Calculated properties

Q: What does rev-vdW-DF2 give for CH3CC adsorbed on Al-terminated Ni2Al3(10-11)?
A: The total net Bader charge summed over the adsorbate atoms is -2.40 e, the work function change upon adsorption at one adsorbate per 1.21 nm² is -0.12 eV and the highest harmonic vibrational frequency of the adsorbate is 2985 cm-1.

Q: What does PBEsol with a finer k-mesh on r²SCAN+rVV10 geometries give for ferroelectric orthorhombic (Pca2_1) Hf$_{0.5}$Zr$_{0.5}$O$_{2}$(001) sandwiched between RuAl(110) electrodes under short-circuit conditions (d = 8 cation planes, ordered, CsCl-type RuAl strained to the film, ideal abrupt interfaces, one domain, P counted from cubic fluorite, top-interface coverage of 1/2 added N per outermost cation, polarized away from the top interface) (remark: the same calculation in HSE06 missed its lab check)?
A: The electron barrier Φ$_{e}$ at the interface with negative bound polarization charge is 1.52 eV, the conduction-band offset from the electrode Fermi level (P toward the interface) is 1.45 eV, the φ$_{Bp}$ at the interface where P points from the electrode into the film is 2.53 eV and the E$_{F}$ − E$_{V}$ at the interface that the polarisation points towards is 2.60 eV.

Task: estimate the r²SCAN+rVV10 result for the band of the bend of CH bonded to two C and Ru (the 6th highest in wavenumber of 7 such; one mode per cell) at the reacting site after the step Ru(chd)(CO)3 → Ru(chd)(CO)2* + CO (chd = 1,3-cyclohexadiene) on hydroxylated α-Al2O3(0001), with 15.3 bridging OH per nm² (1.4 nm² cell) (remark: not checked against measurements; the product may have lower forms).
Answer: integrated IR absorption intensity per cell, polarised along the surface normal 0.8 km/mol

Q: What does RPBE//rev-vdW-DF2 give for transfer of the cyclic CH$_{2}$CH$_{2}$CHCHCH$_{2}$CHCHCH ligand from adsorbed Pt(cyclo[CH$_{2}$CH$_{2}$CHCHCH$_{2}$CHCHCH])(CH$_{3}$)$_{2}$ to the Pt(111) surface, giving Pt(CH$_{3}$)$_{2}$* and cyclo[CH$_{2}$CH$_{2}$CHCHCH$_{2}$CHCHCH]* (remark: an adsorbate's ring lies on the surface, and has nearly left its metal)?
A: The intrinsic activation energy of the surface step, from the adsorbed reactant is 0.52 eV.

Task: estimate the r²SCAN with HSE06 band edges result for Hf-site Au in ordered Hf$_{0.5}$Zr$_{0.5}$O$_{2}$ [P2$_{1}$] (ordered alloy).
Answer: highest thermodynamically stable charge state 1 e and lowest stable defect charge state -3 e

Task: estimate the r²SCAN result for an O atom (bonded to 1 In, 1 Ga and 1 Zn; 2.76 Å from the defect) at an O vacancy holding one H (charge +1; as H on metal; the missing O was bonded to 1 In, 1 Ga and 2 Zn; nearest metals Zn at 1.9 Å, Zn at 2.0 Å, Ga at 2.4 Å, In at 2.4 Å and Zn at 2.9 Å) in a-In–Ga–Zn–O with cation ratio In:Ga:Zn = 1:3:6 (remark: such values missed their lab check; a learned potential made the glass).
Answer: ¹⁷O C_Q 5.61 MHz and EFG tensor asymmetry 0.28

Q: What does r²SCAN give for L1₂ Al$_{3}$Sc Σ11 (113)[1-10] symmetric tilt grain boundary with Co replacing Al (solute coverage 0.9 atoms/nm²) (remark: the solute's site lies off the boundary plane)?
A: The d$_{min}$(Co-Al) is 2.59 Å, the d$_{min}$(Co-Sc) is 2.85 Å, the Bader charge of the Co solute is -1.06 e and the expansion normal to the boundary relative to the clean boundary is -0.04 Å.

Task: estimate the HSE06 result for a complex of the N vacancy and Al-site Ga in wurtzite AlN (total spin moment of 0 μB in the -1 charge state and 1 μB in the -2 charge state, with a metastable structure in the -1 charge state).
Answer: generalized coordinate change ΔQ, charge states -1/-2 2.58 amu^½ Å and maximum ionic displacement between the -1 and -2 charge states 0.22 Å

Q: What does r²SCAN give for an O atom (bonded to 2 Ga and 1 Zn; 3.16 Å from the defect) at an O vacancy holding one H (charge +1; as H on metal; the missing O was bonded to 3 Ga; nearest metals Ga at 1.8 Å, Ga at 2.1 Å, Ga at 2.9 Å, Ga at 3.1 Å and Ga at 3.7 Å) in a-Ga-Zn-O (cation ratio Ga:Zn = 5:1) (remark: not checked against measurements; a learned potential made the glass; includes a lasting rearrangement of the glass; without the cell's charged background, about 0.2 eV higher per unit of positive charge; with the core hole its sign may differ)?
A: The initial-state chemical shift of the O 1s binding energy from its mean in the defect-free film is -0.28 eV and the change in the atom's initial-state O 1s binding energy on introducing the defect is -0.09 eV.

Q: What does HSE06 give for Ga-site Au in cubic GaP (lowest formation energy configuration for each q) (remark: the spin is unsure; not checked against measurements)?
A: The lowest principal value of the force dipole tensor at defect charge q = 0 (positive when it dilates the crystal) is -1.3 eV, the intermediate principal elastic dipole component, charge 0 (sign convention: positive = expansive) is -0.6 eV and the maximum eigenvalue of the elastic dipole tensor P$_{ij}$ for q = 0 (positive = expansive) is 6.3 eV.

Task: estimate the optB88-vdW on rev-vdW-DF2 geometries result for an ordered monolayer of the amine C4H11N (R-NH2 → RNH2*, R = butyl) on bare (110)-oriented copper surface (remark: not checked against measurements; a thicker slab binds a little more weakly; a small difference, which magnifies errors).
Answer: energy change per molecule added on taking the packing density from 3.72 to 4.46 per nm² (negative if energy is released) -0.7 eV and energy change per molecule added on taking the packing density from 4.46 to 5.58 per nm² (negative if energy is released) -1.0 eV

Task: estimate the r²SCAN+rVV10 result for the reaction Si-O + CH3OH → Si-OCH3 + H-O of one molecule with one Si-O bond in amorphous SiOC (9 at.% C, no H, modeled as Si$_{42}$C$_{10}$O$_{64}$) (before the molecule arrives, at one 1.67 Å bond selected for its low-energy transition state, attacked Si coordinated to 4 O, leaving O to 2 Si at 133° to that bond) (remark: the glass is a bond-switching model).
Answer: q$_{Bader}$(attacked Si) 3.26 e and AIM charge on the departing oxygen atom -1.61 e

Task: estimate the DD-RSH-CAM result for Mg-site Au in ordered Mg$_{0.5}$Zn$_{0.5}$O [Pmc2$_{1}$] (ordered alloy) (remark: this method missed its lab check on levels).
Answer: emission bandwidth at 300 K for hole capture by a center of charge -1 0.60 eV

Q: What does r²SCAN ΔSCF on r²SCAN+rVV10 geometries give for a C atom (bonded to H, 2 C and Co; one of 5 alike) of intact adsorbed CoCp(CO)2 on Mo(110) surface with a 1/2 ML (2×1) oxygen overlayer in threefold sites (adsorbate coverage of 0.89 per nm²) (remark: not checked against measurements)?
A: The initial-state part of the C 1s shift (relative to C bonded to H, 2 C and Co in gaseous CoCp(CO)2, after adding the adsorbate-free surface's work function) is 0.79 eV.

Task: estimate the HISS result for a complex of Te at a substitutional site and Ga at a substitutional site in diamond cubic Si (M$_{tot}$ = 0 μ_B at q = +1, M$_{tot}$ = 1 μ_B at q = 0) (remark: depends on the cell's size; such values missed their lab check).
Answer: vertical optical ionization energy, electron to the conduction band, initial charge state 0 0.07 eV, vertical photoluminescence energy for hole capture at charge 0 1.34 eV and vertical photoionization energy for hole emission from charge state +1 1.39 eV

Task: estimate the r²SCAN-D4/SMD//B3LYP-D4 result for aqueous-phase scission of the gallium–arsenic bond in Ga(OH)$_{2}$(H$_{2}$O)-AsH$_{2}$ (a molecular model for GaAs) by HF (3 additional explicit waters, etchant concentration 1 mol/L, via initial coordination of the entering group to the metal) (remark: this method missed its lab check; includes the metal's uptake of water; the metal may hold too few waters).
Answer: Gibbs free energy of the second intermediate (bond intact, new non-water ligand on the metal) relative to the separated reactants at 25 °C -8.0 kJ/mol

Q: What does HSE06 on r²SCAN geometries give for an O atom (bonded to 1 In, 2 Ga and 1 Zn; 2.73 Å from the defect) at an O vacancy holding two H (charge +2; as one H on metal and a hydroxyl; the missing O was bonded to 1 In and 2 Ga; nearest metals Ga at 1.9 Å, In at 1.9 Å, Ga at 3.1 Å, Ga at 3.2 Å and Ga at 3.6 Å) in a-In–Ga–Zn–O with cation ratio In:Ga:Zn = 2:3:1 (remark: such values missed their lab check; a learned potential made the glass; includes a lasting rearrangement of the glass)?
A: The ¹⁷O C_Q is 2.72 MHz.

Q: What does ωB97M-V/SMD//B3LYP-D4 with no outer waters give for [Ru(C$_{2}$H$_{3}$O$_{2}$)$_{2}$(OH)(H$_{2}$O)$_{3}$] in aqueous solution (octahedral, doublet, ligand bound by 2 carboxyl O; ligand, in any protonation state: acetate)?
A: The lowest Ru–O(carboxyl) Wiberg bond index is 0.38, the maximum bond order (Wiberg) between Ru and a coordinated carboxyl O is 0.45, the Wiberg index for the ruthenium–hydroxide bond is 0.73, the minimum Ru–water Wiberg bond order is 0.29 and the largest Ru–water Wiberg bond order is 0.30.

Q: What does DD-PBE0 on HSE06 geometries give for a complex of Si-site Zr and O-site C in alpha-quartz SiO$_{2}$ [P3$_{2}$21] (charge +1, spin 1/2, about C1 symmetry, nucleus: Si with 3 O at 1.60 to 1.72 Å and 1 C at 1.82 Å, 1.82 Å from the atom with the most spin) (remark: a lower, rearranged state exists; the isotropic part lacks core polarization)?
A: The Si-29 contact hyperfine constant is 31.5 MHz and the anisotropic ²⁹Si hyperfine constant b (A∥ = a + 2b) is -3.72 MHz.

Q: What does PBEsol on HSE06 geometries give for a complex of the O vacancy and Ga-site Li in beta-Ga$_{2}$O$_{3}$ [C2/m] (charge -1, spin 1/2, on the O site with 3 Ga at a mean 1.91 Å and the Ga site with 6 O at a mean 2.00 Å, about C1 symmetry, nucleus: Ga with 3 O at 1.85 to 1.90 Å, with the most spin) (remark: this charge is never the stable one; the isotropic part lacks core polarization)?
A: The gallium-69 contact hyperfine constant is 2748 MHz and the Ga-69 dipolar hyperfine constant A$_{dip}$ (A∥ = A$_{iso}$ + 2A_dip) is 73.9 MHz.

Q: What does PBEsol ΔSCF on r²SCAN+rVV10 geometries give for a Cl atom (bonded to 3 Ta of the surface) of reacted MoO2Cl2 (split into ClMo (on Ta), 2 × O (on Ta) and Cl (on Ta)) on bare θ-TaN(0001), ending in Ta (adsorbate coverage of 1.12 per nm²) (remark: its lab check passed, but had no case like this; the surface is metastable, as it has a lower form; other products may be lower)?
A: The E$_{B}$(Cl 2p3/2) (E$_{F}$ = 0, calibrated to one experimental line) is 200.19 eV.

Task: estimate the PBEsol on HSE06 geometries result for a complex of the O vacancy and Hf-site Nb in monoclinic HfO$_{2}$ (charge -3, spin 1, on the O site with 3 Hf at a mean 2.08 Å, about C1 symmetry, nucleus: Hf with 6 O at 2.11 to 2.46 Å and 1 Nb at 2.78 Å, 2.78 Å from the atom with the most spin) (remark: hardly checked against measurements for such a metal; the ground state is unsure; the isotropic part lacks core polarization).
Answer: isotropic component of the ¹⁷⁷Hf hyperfine tensor 59.5 MHz and axial part (A∥ − A$_{iso}$)/2 of the ¹⁷⁷Hf hyperfine tensor 3.98 MHz

Task: estimate the r²SCAN+rVV10 result for the band of the rock of CH3 bonded to C (mixed with the C-C stretch of CH3 bonded to C; the 3rd highest in wavenumber of 3 such; 2 modes per cell) at the reacting site before the step O-SiH2(NHtBu)* + H2O → O-SiH2(OH)* + tBuNH2 (earlier: SiH2(NHtBu)2 binds at O-H and loses NHtBu as tBuNH2) on amorphous InGaZnO4 with 6.9 OH per nm² (1.2 nm² cell) (remark: not checked against measurements; one small patch, and a learned potential made the glass).
Answer: integrated IR absorption intensity per cell, polarised along the surface normal 0.2 km/mol

Task: estimate the r²SCAN+rVV10 result for a gain peak (mostly the C-H stretch of CH3 bonded to two Rh) in the infrared difference spectrum (after less before, reacting groups only, field normal to the surface, 20 cm-1 line width) of the step OMe* → O* + CH3* (earlier: OMe is adsorbed alone) on Rh(111) with no preadsorbed species (1.0 nm² supercell) (remark: not checked against measurements; the product may have lower forms).
Answer: per-cell gain in infrared absorption intensity, given as that of one equally tall line 1.4 km/mol

Task: estimate the LDA on r²SCAN+rVV10 geometries result for a ferroelectric Pca2_1 Hf$_{0.5}$Zr$_{0.5}$O$_{2}$(001) film sandwiched between Ti-terminated TiN(111) electrodes under short-circuit conditions (8 cation planes thick, ordered alloy, rock-salt TiN strained to fit the film, abrupt single-domain model, polarization counted from cubic fluorite, with 1/2 O removed and 1/2 N added for each outermost cation at its top interface, polarized away from the top interface) (remark: the same calculation in HSE06 missed its lab check; the film became distorted at an interface).
Answer: electron barrier Φ$_{e}$ at the interface with negative bound polarization charge 0.94 eV, conduction-band offset from the electrode Fermi level (P toward the interface) 0.31 eV, φ$_{Bp}$ at the interface where P points from the electrode into the film 3.01 eV and E$_{F}$ − E$_{V}$ at the interface that the polarisation points towards 3.65 eV

Task: estimate the LAK on r²SCAN+rVV10 geometries result for 2H-MoSe$_{2}$ (P63/mmc) with a substitutional Si_Se density of 6.7×10²⁰ cm⁻³ (2.08% of the Se sublattice) (layered bulk crystal, periodic neutral dopants, pristine r2SCAN+rVV10 cell, no SOC) (remark: not checked against measurements; other states lie between the host-like edges).
Answer: theoretical doping-induced band gap change between the host-like band edges 0.069 eV

Q: What does r²SCAN give for single layer Pb$_{2}$SeTe of SnS type (upper: Pb and Se, lower: Pb and Te) (with the ferroelectric distortion removed, ferroelectric-phase lattice kept) (remark: not checked against measurements)?
A: The energy referenced to the polar state is 22.18 meV per 4-atom cell.

Q: What does PBE0-D4//rev-vdW-DF2 give for the sublimation 1/2 Ga2(CH2SiMe3)4(dmae)2(s) → GaC12H32NOSi2(g) (CH2SiMe3 has SMILES C[Si](C)(C)[CH2-]) (molecular crystal, space group C2/c, 2 formula units per primitive cell, hypothetical packing copied from the In analogue) (remark: the same calculation in rev-vdW-DF2 missed its lab check on differences between like compounds)?
A: The static sublimation energy without vibrational contributions is 117.4 kJ/mol and the ΔH$_{subl}$ at 298 K (est., static energy less 2RT) is 112.4 kJ/mol.

Task: estimate the r²SCAN+rVV10 result for wz-GaN:Zn,W with 12.5% Zn and 4.17% W as percentages of all cation sites (unstressed, one Ga$_{40}$Zn$_{6}$W$_{2}$N$_{48}$ SQS, +P to −P along the lowest unconstrained path located, 48 f.u. switched) (remark: not checked against measurements).
Answer: ferroelectric switching barrier 104.7 meV per formula unit

Task: estimate the HSE06 result for the Te vacancy in cubic CdTe (M$_{tot}$ = 1 μ_B at q = +1, M$_{tot}$ = 0 μ_B at q = 0) (remark: one charge is never the lowest (negative U); such values missed their lab check).
Answer: reorganisation energy λ for q = +1, starting at the q = 0 equilibrium geometry 0.64 eV and reorganisation energy λ for q = 0, starting at the q = +1 equilibrium geometry 1.15 eV

Q: What does DD-PBE0 on HSE06 geometries give for a complex of an interstitial H atom and Be at a substitutional site in diamond (C) (charge 0, spin 1/2, about Cs symmetry, nucleus: C with 1 H at 1.10 Å, 3 C at 1.52 to 1.54 Å and 1 Be at 1.87 Å, 2.75 Å from the atom with the most spin) (remark: probably depends on the cell's size)?
A: The carbon-13 contact hyperfine coupling is 4.79 MHz, the b(¹³C) (where A∥ = a + 2b) is 5.79 MHz and the local spin population from Voronoi analysis is 0.034 electrons.

Task: estimate the HSE06 result for Sn-site Ni in ordered inverse spinel Zn$_{2}$SnO$_{4}$ [P4$_{1}$22] (remark: this method missed its lab check).
Answer: lowest stable defect charge state -2 e